Compound, Symmetry, Method, Remark, Energy of formation [eV/atom]
TaNbMo8, Cmmm, vdW-DF3-opt1, -, -0.09
LiMnCl6, C2/m, HSE06, doubtful: it includes the strain energy of another functional's geometry, -0.89
ordered In0.25Al0.75As0.25Sb0.75, Cm, PBEsol+D3(BJ), doubtful: it includes the strain energy of another functional's geometry, -0.07
Ca3Cd2Al, P4/mmm, r2SCAN, -, -0.32
TiAlAg2, Cmcm, r2SCAN, -, -0.05
InGaAlAs3, P3m1, PET-OMat-S (machine-learned potential), -, -0.32
Ru2TiAl3, Amm2, PET-OMat-S (machine-learned potential), -, -0.60
AuAlS2, Pccm, rVV10, -, -0.80
Zr2SnPtSe4Te4, Cm, HSE06+D3(BJ), -, -0.78
Na3In2GaO6, C2/m, PBEsol, -, -1.67
ordered In0.75Al0.25As0.5Sb0.5, Pmm2, PET-OMat-S+D3(BJ) (machine-learned potential), -, -0.11
Cs2ScInI4Br2, P-1, PBEsol, -, -1.51
Ti4WCu3, P4/mmm, HSE06, doubtful, -0.03
Mg2BeHg3Se3Te3, Cm, PET-MAD-S 1.6 (machine-learned potential), -, -0.61
SrInGaSnO6, R3, MACE-MPA-0 (machine-learned potential), -, -2.06
Sr2YLaIr, P4/mmm, BLYP, -, -0.17